Calculated properties

## V₂Rh₃ [Immm], (110) surface plane, d_slab = 6.5 Å
GGA-PBEsol results
surface energy: 2.47 J/m2

## EuHg [Pm-3m], (110) surface, 10.7 Å film
GGA-PBEsol results
surface energy: 0.72 J/m2

## SrAgCu₂Sb₂ [P3̄m1], (101̄0) surface plane, d_slab = 7.6 Å
SOGGA results
remark: doubtful: it includes the strain energy of another functional's geometry
surface energy: 0.90 J/m2

## Cs3TaO4 [I-42m], (100) surface, 12.2 Å film
HSE results
surface energy: 0.23 J/m2

## La₃Pd₂Si₂N₃ [I4/mmm], (100) surface plane, d_slab = 5.8 Å
HSE results
remark: doubtful: it includes the strain energy of another functional's geometry
surface energy: 1.31 J/m2

## LiInSi₂O₆ pyroxene, (001) surface plane, d_slab = 5.1 Å
GGA-PBEsol results
surface energy: 1.29 J/m2

## GaGe₂Bi [I4̄2d], (110) surface plane, d_slab = 6.4 Å
r²SCAN results
surface energy: 0.63 J/m2

## Mg2SnSiAs4 [I-4], (100) surface, 12.0 Å film
MACE-MPA-0 (machine-learned potential) results
surface energy: 0.72 J/m2

## BaSrPdAl [R3m], (112̄0) surface plane, d_slab = 4.4 Å
HSE results
remark: doubtful: it includes the strain energy of another functional's geometry
surface energy: 0.51 J/m2

## ScAgCuIn [F4̄3m], (110) surface plane, d_slab = 6.9 Å
r2SCAN+D3(BJ) results
surface energy: 1.56 J/m2

## FeCoSb₄ [P2/m], (110) surface plane, d_slab = 8.4 Å
PET-OMat-S (machine-learned potential) results
surface energy: 0.74 J/m2

## Ti2Nb2CN3 [P4/mmm], (110) surface, 6.5 Å film
HSE results
remark: doubtful: it includes the strain energy of another functional's geometry
surface energy: 1.42 J/m2

## BaCu₂Al [R3̄m], (101̄0) surface plane, d_slab = 7.4 Å
GGA-PBEsol results
surface energy: 1.12 J/m2

## VPt3 [P63/mmc], (0001) surface, 8.9 Å film
CHGNet 0.3.0 (machine-learned potential) results
surface energy: 0.92 J/m2

## MnAl [Pmma], (100) surface, 21.3 Å film
PET-OMat-S (machine-learned potential) results
surface energy: 1.59 J/m2

## LaAuO [P4/nmm], (101) surface plane, d_slab = 14.1 Å
r²SCAN results
surface energy: 0.70 J/m2

## BaPd2Ge [R-3m], (11-20) surface, 13.1 Å film
MS1 results
remark: doubtful: it includes the strain energy of another functional's geometry
surface energy: 0.83 J/m2

## IrIn2O6 [P42/mnm], (001) surface, 9.8 Å film
MACE-MPA-0 (machine-learned potential) results
surface energy: 1.21 J/m2

## MgHgZnTe₃ [Cm], (010) surface plane, d_slab = 6.7 Å
PBEsol+D3 results
remark: doubtful: it includes the strain energy of another functional's geometry
surface energy: 0.48 J/m2

## Y₂Cu₂Ga [C2/c], (100) surface plane, d_slab = 9.1 Å
HSE results
remark: doubtful: it includes the strain energy of another functional's geometry
surface energy: 1.18 J/m2

## KNO₂ [P2₁/c], (010) surface plane, d_slab = 4.8 Å
GGA-PBEsol results
surface energy: 0.20 J/m2

## ScNbO₄ [C2/c], (010) surface plane, d_slab = 15.7 Å
WC results
remark: doubtful: it includes the strain energy of another functional's geometry
surface energy: 1.25 J/m2

## NaGeBiTe₃ [P3m1], (112̄0) surface plane, d_slab = 10.8 Å
r²SCAN results
surface energy: 0.35 J/m2

## Sr₂Cu₂Zn [Immm], (100) surface plane, d_slab = 8.5 Å
GGA-PBEsol results
surface energy: 0.78 J/m2